DFT results

Os (P63/mmc), dissolved Au
functional: DFT-r2SCAN
remark: this method missed its lab check on differences between solutes
equilibrium activation energy of diffusion by vacancies, from its most stable site: 5.84 eV

ruthenium (P6_3/mmc), K solute
functional: optB86b-vdW on r2SCAN geometries
remark: the same calculation in r2SCAN missed its lab check on differences between solutes
equilibrium activation energy of diffusion by vacancies, from its most stable site: 4.02 eV

rhenium (P6_3/mmc), Cr solute
functional: PBEsol on r2SCAN geometries
remark: the same calculation in r2SCAN missed its lab check on differences between solutes
equilibrium activation energy of diffusion by vacancies, from its most stable site: 4.92 eV

gold (Fm-3m), Cr solute
functional: RPBE on r2SCAN geometries
remark: the same calculation in r2SCAN missed its lab check on differences between solutes
equilibrium activation energy of diffusion by vacancies, from its most stable site: 1.09 eV